First-principles data

coincidence interface of C54 TiSi2(001) with Ru(0001), matched at 1:3 surface cells, rotated by 29.9°, Ru strained by 2% and 1.4%, with a the shortest axis and c the longest by PBEsol (remark: not checked against measurements; an idealized interface) -> work of cleaving inside the TiSi2, leaving its interfacial layer attached 3.74 J/m²
coherent interface of C54 TiSi2(001) with Al-terminated α-Al2O3(0001), matched at 1:1 surface cells, rotated by 0.1°, Al2O3 strained by 0.4% and -0.2%, with a the shortest axis and c the longest by PBEsol (remark: not checked against measurements; an idealized interface; a lower structure may exist; the interface was relaxed in a higher electronic state; its electronic or magnetic state is unsure) -> work of cleaving inside the TiSi2, leaving its interfacial layer attached 2.60 J/m²
coincidence interface of C54 TiSi2(001) with two sheets of graphene, matched at 1:4 surface cells, rotated by 0.1°, graphene strained by -2.8% and -3.4%, with a the shortest axis and c the longest by r2SCAN (remark: not checked against measurements; an idealized interface; the partner is strained, as a thick film wouldn't be; a lower structure may exist) -> work of cleaving inside the TiSi2, leaving its interfacial layer attached 3.36 J/m²
coincidence interface of C54 TiSi2(001) with Si-terminated 3C-SiC(111), matched at 3:7 surface cells, rotated by 10.7°, SiC strained by 1.6% and 1%, with a the shortest axis and c the longest by r2SCAN+rVV10 (remark: not checked against measurements; an idealized interface) -> work of cleaving inside the TiSi2, leaving its interfacial layer attached 3.30 J/m²